cubic Zn₁₃Sr [Fm3̄c]
functional: r²SCAN
nearest-neighbour Zn–Zn distance: 2.54 Å
distance between the nearest strontium and zinc atoms: 3.52 Å

tetragonal In₈Ag₄Sr [I4/mmm]
functional: r²SCAN
distance between the nearest silver and indium atoms: 2.94 Å
nearest-neighbour In–In distance: 3.08 Å
distance between the nearest strontium and indium atoms: 3.50 Å

monoclinic HfSc₂Se₄ [C2/m]
functional: r²SCAN
distance between the nearest hafnium and selenium atoms: 2.67 Å
distance between the nearest scandium and selenium atoms: 2.68 Å

triclinic C₂H₆AuO₂PS₂ [P1̄]
functional: r²SCAN+rVV10
distance between the nearest hydrogen and carbon atoms: 1.09 Å
distance between the nearest carbon and oxygen atoms: 1.45 Å
distance between the nearest phosphorus and oxygen atoms: 1.57 Å
distance between the nearest phosphorus and sulfur atoms: 2.01 Å
distance between the nearest gold and sulfur atoms: 2.30 Å